First-principles data

When a shorted capacitor of polar (Pca21) Hf0.5Zr0.5O2 (111) between Al(111) electrodes (6 cation planes thick, ordered alloy, fcc Al strained to fit the film, abrupt single-domain model, polarization counted from cubic fluorite, at the interface that the polarization points toward) is calculated with r2SCAN+rVV10 (remark: not checked against measurements), the areal density of contacts from the film's O to the electrode's Al is 6.6 per nm², the shortest length of contacts from the film's O to the electrode's Al is 1.85 Å, the mean length of contacts from the film's O to the electrode's Al is 1.88 Å, the areal density of contacts from the film's Hf to the electrode's Al is 11.0 per nm², the shortest length of contacts from the film's Hf to the electrode's Al is 2.94 Å and the mean length of contacts from the film's Hf to the electrode's Al is 3.16 Å. When a slab of Pca2_1 HfO₂(111) in contact on both sides with the (111) surface of short-circuited aluminum electrodes (6 cation planes thick, fcc Al strained to fit the film, abrupt single-domain model, polarization counted from cubic fluorite, at the interface that the polarization points away from) is calculated with r2SCAN+rVV10 (remark: not checked against measurements), the areal density of contacts from the film's O to the electrode's Al is 6.7 per nm², the shortest length of contacts from the film's O to the electrode's Al is 1.81 Å, the mean length of contacts from the film's O to the electrode's Al is 1.86 Å, the areal density of contacts from the film's Hf to the electrode's Al is 22.3 per nm², the shortest length of contacts from the film's Hf to the electrode's Al is 3.34 Å and the mean length of contacts from the film's Hf to the electrode's Al is 3.42 Å. We ran r2SCAN+rVV10 on an MFM capacitor at 0 V (ferroelectric: tetragonal P4mm BaTiO₃ (001), both electrodes: Al (001)) (16 cation planes thick, ending in TiO2 below and BaO above, fcc Al strained to fit the film, abrupt single-domain model, polarized away from the top interface, at the interface that the polarization points toward) (remark: not checked against measurements; an electrode reconstructed) and found that its areal density of contacts from the film's O to the electrode's Al is 12.7 per nm², its shortest length of contacts from the film's O to the electrode's Al is 1.89 Å, its mean length of contacts from the film's O to the electrode's Al is 1.89 Å, its areal density of contacts from the film's Ti to the electrode's Al is 25.4 per nm², its shortest length of contacts from the film's Ti to the electrode's Al is 2.83 Å and its mean length of contacts from the film's Ti to the electrode's Al is 2.84 Å.